Simulation summary

Pb3HfSiSe7 in P6_3 | DFT (r2SCAN) | formation enthalpy -0.84 eV per atom
NaSbTe2 in R-3m | DFT (r2SCAN) | formation enthalpy -0.54 eV per atom
NaCa2AuBi2 in P3m1 | DFT (r2SCAN) | formation enthalpy -0.73 eV per atom
NbP3O10 in P1 | DFT (r2SCAN) | formation enthalpy -2.39 eV per atom
KNaAl2O(BO3)2 in C2 | DFT (r2SCAN) | formation enthalpy -2.78 eV per atom
SrNiN in P4/mmm | DFT (r2SCAN) | formation enthalpy -0.64 eV per atom
BaPt3Be2 in P6/mmm | DFT (r2SCAN) | formation enthalpy -0.81 eV per atom
Os4B4H in P-3m1 | DFT (r2SCAN) | formation enthalpy -0.07 eV per atom
KFeSe2 in C2/c | DFT (r2SCAN) | formation enthalpy -0.93 eV per atom
K2Na3TlO4 in Pnnm | DFT (r2SCAN) | formation enthalpy -1.32 eV per atom
Li2PbSnTe3 in Pnma | r²SCAN+rVV10 | formation enthalpy -0.62 eV per atom
Na2LiGa3Te6 in I4/mcm | r²SCAN+rVV10 | formation enthalpy -0.67 eV per atom
ScTi2B2O2 in R-3m | r²SCAN+rVV10 | formation enthalpy -2.15 eV per atom
ScNbN2 in P63/mmc | DFT (r2SCAN) | formation enthalpy -1.88 eV per atom
CaScReH6 in F-43m | DFT (r2SCAN) | formation enthalpy -0.57 eV per atom
Ti3ZnN in Cmcm | DFT (r2SCAN) | formation enthalpy -1.00 eV per atom